DFT results

Crystal  Space group  System  Method  Remark  ΔE_sub [eV]
tetragonal ZrTa2Si2  P4/mbm, no. 127  Ti atom occupying a Zr lattice site (TiZr), on 1 of 6 sublattice sites  r²SCAN  -  -0.07
orthorhombic HfTi2GeO8  Pmm2, no. 25  Sb atom occupying a Ge lattice site (SbGe), on 1 of 4 sublattice sites  vdW-DF3-opt1  doubtful: it includes the strain energy of another functional's geometry  1.55
rhombohedral Ba3SrAs  R-3m, no. 166  Rb atom occupying a Ba lattice site (RbBa), on 1 of 21 sublattice sites  PET-MAD-S 1.6 (machine-learned potential)  -  0.90
Ba4AgIn  P4/mmm  Pb substituting for Ag, 1 in 4  PET-OMAD-S (machine-learned potential)  -  -1.07